DFT results

According to DFT-HSE06, a neutral C interstitial in LaCoBC (P4/nmm) (32-atom cell) has a density of electronic states g(E) within roughly 0.4 eV on either side of the Fermi level of 0.202 states/eV per atom, a spin polarization ratio near the Fermi energy of -7.84 %, a net spin magnetisation per cell of 9.984 Bohr magnetons and a largest local spin magnetic moment μ_spin of 1.510 Bohr magnetons.
At the GAM level, Pd substituting for Cu (next to 4 Ag and 8 Cu) in AgCu3 (C2/m) (8.33% Pd) shows a density of electronic states g(E) within roughly 0.4 eV on either side of the Fermi level of 0.281 states/eV per atom.
At the HSE12 level, a neutral Se-on-Hf antisite defect (Se_Hf) in HfPtSe2Te2 (P-3m1) (24-atom supercell) (remark: doubtful) shows a density of electronic states g(E) within roughly 0.4 eV on either side of the Fermi level of 0.083 states/eV per atom.
At the DFT (LDA) level, MgV4AlC2 (P-6m2) shows a density of electronic states g(E) within roughly 0.4 eV on either side of the Fermi level of 0.631 states/eV per atom.